formula & space group & case & functional & remark & formation energy [eV] \\
\hline
ordered Cd$_{0.5}$Hg$_{0.25}$Zn$_{0.25}$Te & Pmm2, No. 25 & neutral Cd-site vacancy, 32-atom cell, from the pure elements & DFT-PBEsol & doubtful & 1.96 \\
ordered In$_{0.875}$Ga$_{0.125}$Se$_{0.5}$S$_{0.5}$ & P1, No. 1 & neutral Se self-interstitial, 32-atom cell, from the pure elements & r2SCAN+D3(BJ) & doubtful: it includes the strain energy of another functional's geometry & 0.95 \\
ordered Cd$_{0.375}$Hg$_{0.375}$Zn$_{0.25}$Se & Cmm2, No. 35 & neutral Hg-site vacancy (site 1 of 2), 32-atom cell, from the pure elements & DFT-r2SCAN & - & 2.42 \\
HfTaSe$_{2}$Te$_{2}$ & P-1, No. 2 & neutral Se antisite on the Te site (next to 1 Hf and 2 Ta), 24-atom cell, from the pure elements & optPBE-vdW & doubtful: it includes the strain energy of another functional's geometry & -0.79 \\
CaIr2Sn2 & P4/nmm & neutral Sn-on-Ir antisite (5-fold site), 30-atom cell, from the pure elements & DFT-r2SCAN & - & 1.44 \\
ordered GeS$_{0.375}$Se$_{0.5}$Te$_{0.125}$ & Pm, No. 6 & neutral Ge-site vacancy (site 4 of 8), 32-atom cell, from the pure elements & LAK & doubtful: it includes the strain energy of another functional's geometry & 0.56 \\
Hf$_{3}$NbC$_{2}$Si$_{2}$ & P3m1, No. 156 & neutral Hf antisite on the Nb site, 32-atom cell, from the pure elements & OFR2 & - & -0.53 \\
Ca3Cu2Ga9 & C2/m & neutral Ga vacancy (8-fold site), 28-atom cell, from the pure elements & AM05 & doubtful: it includes the strain energy of another functional's geometry & 1.47 \\